Computed values

## Al2Y3 (space group P42/mnm)
r²SCAN results
calculated density: 4.09 g/cm³
formation energy ΔE_cp relative to the most competing phases: -4 meV/atom
cohesive energy: 4.31 eV atom⁻¹
density of states at the Fermi energy: 0.67 per eV per atom
observed: Al2Y3 (phase not stated): density 4.101 g/cm³ (X-ray density)

## double perovskite Ca2FeWO6 (space group P21/c)
r²SCAN+U results
calculated density: 5.85 g/cm³
formation energy ΔE_cp relative to the most competing phases: -13 meV/atom

## NaLiSe (space group Pnma)
r²SCAN+rVV10 results
calculated density: 3.14 g/cm³
formation energy ΔE_cp relative to the most competing phases: -20 meV/atom
cohesive energy: 3.17 eV atom⁻¹

## Hg2Ag3CuTm4 (space group Amm2)
r²SCAN results
calculated density: 11.19 g/cm³
formation energy ΔE_cp relative to the most competing phases: 69 meV/atom
density of states at the Fermi energy: 0.75 per eV per atom

## CaLi2Br4 (space group C2/m)
r²SCAN results
calculated density: 3.08 g/cm³
formation energy ΔE_cp relative to the most competing phases: 14 meV/atom
cohesive energy: 3.48 eV atom⁻¹

## SrPb2SnTe4 (space group R-3m)
r²SCAN+rVV10 results
calculated density: 6.82 g/cm³
formation energy ΔE_cp relative to the most competing phases: 22 meV/atom
cohesive energy: 3.51 eV atom⁻¹

## Ga2RhLa5 (space group I4/mcm)
r²SCAN+rVV10 results
calculated density: 6.90 g/cm³
formation energy ΔE_cp relative to the most competing phases: 95 meV/atom
cohesive energy: 4.63 eV atom⁻¹
density of states at the Fermi energy: 0.94 per eV per atom

## MgSr2BaSi2O8 (space group P-3m1)
r²SCAN+rVV10 results
calculated density: 4.77 g/cm³
formation energy ΔE_cp relative to the most competing phases: -23 meV/atom
cohesive energy: 6.21 eV atom⁻¹

## Pd6Ca2As3 (space group P-62m)
r²SCAN results
calculated density: 7.70 g/cm³
formation energy ΔE_cp relative to the most competing phases: -4 meV/atom
cohesive energy: 4.16 eV atom⁻¹
density of states at the Fermi energy: 0.24 per eV per atom

## BaCs6Cl8 (space group Fm-3m)
r²SCAN results
calculated density: 2.96 g/cm³
formation energy ΔE_cp relative to the most competing phases: 21 meV/atom
cohesive energy: 3.47 eV atom⁻¹

## Nb2MnMg2O8 (space group C2/c)
r²SCAN+U results
calculated density: 4.68 g/cm³
formation energy ΔE_cp relative to the most competing phases: 4 meV/atom

## MoHf2O6 (space group P-1)
r²SCAN+U results
calculated density: 9.06 g/cm³
formation energy ΔE_cp relative to the most competing phases: 76 meV/atom

## YAuSi (space group P-62m)
r²SCAN results
calculated density: 8.86 g/cm³
formation energy ΔE_cp relative to the most competing phases: 68 meV/atom
cohesive energy: 4.91 eV atom⁻¹
density of states at the Fermi energy: 0.16 per eV per atom

## MgBa2Si2O7 (space group C2/c)
r²SCAN+rVV10 results
calculated density: 4.39 g/cm³
formation energy ΔE_cp relative to the most competing phases: -14 meV/atom
cohesive energy: 6.25 eV atom⁻¹
observed: MgBa2Si2O7 (phase not stated): density 4.26 g/cm³ (Eu-doped)

## Ga9Ru5Ca2 (space group I4/mmm)
r²SCAN results
calculated density: 7.99 g/cm³
formation energy ΔE_cp relative to the most competing phases: -21 meV/atom
cohesive energy: 4.30 eV atom⁻¹
density of states at the Fermi energy: 0.25 per eV per atom

## Al2Nb5C3 (space group R-3m)
GGA-PBEsol results
calculated density: 6.75 g/cm³
formation energy ΔE_cp relative to the most competing phases: -16 meV/atom
density of states at the Fermi energy: 0.32 per eV per atom

## Ga2RuY (space group Pnma)
GGA-PBEsol results
calculated density: 7.55 g/cm³
formation energy ΔE_cp relative to the most competing phases: 22 meV/atom
density of states at the Fermi energy: 0.45 per eV per atom

## chalcopyrite BeGeAs2
r²SCAN results
calculated density: 4.85 g/cm³
formation energy ΔE_cp relative to the most competing phases: -65 meV/atom
cohesive energy: 3.59 eV atom⁻¹

## AlIrPr4 (space group F-43m)
r²SCAN results
calculated density: 7.49 g/cm³
formation energy ΔE_cp relative to the most competing phases: -2 meV/atom
density of states at the Fermi energy: 0.81 per eV per atom

## GaGeO3 (space group P-31m)
r²SCAN results
calculated density: 5.08 g/cm³
formation energy ΔE_cp relative to the most competing phases: 44 meV/atom
cohesive energy: 4.87 eV atom⁻¹

## Fe5Ir4 (space group I4/mmm)
r²SCAN results
calculated density: 14.65 g/cm³
formation energy ΔE_cp relative to the most competing phases: 138 meV/atom
cohesive energy: 5.81 eV atom⁻¹
density of states at the Fermi energy: 0.76 per eV per atom

## CaNiAs2O7 (space group P-1)
r²SCAN+U results
calculated density: 4.52 g/cm³
formation energy ΔE_cp relative to the most competing phases: 70 meV/atom

## BiLi5S4 (space group Immm)
r²SCAN+D4 results
calculated density: 3.27 g/cm³
formation energy ΔE_cp relative to the most competing phases: 59 meV/atom

## Cs8KAu4 (space group I4/m)
r²SCAN results
calculated density: 3.55 g/cm³
formation energy ΔE_cp relative to the most competing phases: 27 meV/atom
cohesive energy: 1.74 eV atom⁻¹
density of states at the Fermi energy: 0.79 per eV per atom

## Ni2ErSi2 (space group I4/mmm)
r²SCAN results
calculated density: 7.81 g/cm³
formation energy ΔE_cp relative to the most competing phases: -57 meV/atom
density of states at the Fermi energy: 0.61 per eV per atom

## baddeleyite-type TaON
r²SCAN+D4 results
calculated density: 11.00 g/cm³
formation energy ΔE_cp relative to the most competing phases: -70 meV/atom

## Cu4CaP2 (space group R-3m)
r²SCAN results
calculated density: 5.74 g/cm³
formation energy ΔE_cp relative to the most competing phases: 38 meV/atom
cohesive energy: 3.97 eV atom⁻¹
density of states at the Fermi energy: 0.19 per eV per atom

## Fe2Cs4O5 (space group C2/c)
r²SCAN+U+rVV10 results
calculated density: 4.96 g/cm³
formation energy ΔE_cp relative to the most competing phases: -1 meV/atom

## BiGa2Sb (space group I-42d)
r²SCAN+rVV10 results
calculated density: 6.52 g/cm³
formation energy ΔE_cp relative to the most competing phases: 6 meV/atom
cohesive energy: 2.95 eV atom⁻¹
density of states at the Fermi energy: 0.00 per eV per atom

## ordered HgTe0.5Se0.25S0.25 (space group I-42m)
r²SCAN+rVV10 results
calculated density: 7.85 g/cm³
formation energy ΔE_cp relative to the most competing phases: 37 meV/atom
cohesive energy: 1.89 eV atom⁻¹
density of states at the Fermi energy: 0.01 per eV per atom

## HoKO2 (space group R-3m)
r²SCANh results
calculated density: 6.25 g/cm³
formation energy ΔE_cp relative to the most competing phases: -159 meV/atom
observed: density 6.15 g/cm³ (α-NaFeO2 type, X-ray density)

## GaSr2 (space group Pnma)
GGA-PBEsol results
calculated density: 3.95 g/cm³
formation energy ΔE_cp relative to the most competing phases: 30 meV/atom
density of states at the Fermi energy: 1.16 per eV per atom